According to PBEsol, Sc2ON [I41/amd] has a magnetic moment of 0.00 μB per atom.
According to r2SCAN, KCu2VS4 [Ama2] has a magnetic moment of 0.00 μB per atom.